Calculated properties

We ran LDA on the (011) surface of B19 MoIr in Pmma and found that its work function is 4.94 eV.
We ran r²SCAN on the (110) surface plane of kappa-carbide Co3AlC and found that its work function is 4.49 eV.
We ran r²SCAN on the (112) surface of Zr4CuSi in P4/mcc and found that its work function is 3.53 eV.
We ran PBEsol on the (0001) surface plane of D019 ZrNi3 in P63/mmc (without spin polarization) and found that its work function is 4.67 eV.
When the (001) surface plane of In2Zr3Te6 in C2/m is calculated with r²SCAN+rVV10, the work function is 3.40 eV.
When the (101) surface plane of Ca3Pd2Cu in Pnma is calculated with r²SCAN, the work function is 2.73 eV.
We ran r²SCAN on the (010) surface plane of ScZr2N3 in Immm and found that its work function is 1.93 eV.
We ran LDA on the (110) surface plane of Heusler ScPd2Al in Fm-3m and found that its work function is 4.22 eV.
When the (210) surface plane of B2 ScAl in Pm-3m is calculated with r²SCAN+rVV10, the work function is 3.75 eV.
We ran r²SCAN on the (114) surface of Ni3Pt4Ga in I4/mmm and found that its work function is 4.99 eV.
We ran r²SCAN on the (111) surface plane of Sc2Ni6Ge in C2/m (without spin polarization) and found that its work function is 3.25 eV.
We ran r²SCAN on the (10-14) surface of PrZnGe in P63/mmc and found that its work function is 3.62 eV.